Simulation summary

SiO$_2$(101) (α-cristobalite, 4.9 NH$_2$/nm²), gain peak (mostly the antisymmetric N-H stretch of NH2 bonded to Si; the lower in wavenumber of 2 such) in the infrared difference spectrum (after less before, reacting groups only, field normal to the surface, 20 cm-1 line width) of the step N-H* + HfCl4 → N-HfCl3* + HCl, lateral cell size 1.6 nm² by r2SCAN+rVV10 (remark: such values missed their lab check in r2SCAN+rVV10; one of several forms of this termination; the product may have lower forms) => harmonic wavenumber 3556 cm^-1
otherwise hydrogen-saturated 2×1 silicon (001) surface, band of the Ge-N stretch of NH2 bonded to Ge (mixed with the wag of NH2 bonded to Ge; the higher in wavenumber of 2 such; one mode per cell) at the reacting site after the step NH3(g) → NH2* + H* (at the two atoms of one dimer (bare Ge and bare Ge)), lateral cell size 2.4 nm² by r2SCAN+rVV10 (remark: the product may have lower forms) => harmonic wavenumber 669 cm^-1, harmonic frequency with H replaced by D 601 cm^-1
monoclinic HfO2 [P21/c], Sc on Hf's site next to Si on Hf's site, charge -1, C1 symmetry, local vibrational mode: the 2nd highest of 2, mainly a stretch of O-Si by RPBE at r2SCAN's lattice (remark: its lab check passed, but had no case like this; may lie within the host's longitudinal optical band) => harmonic wavenumber 829 cm^-1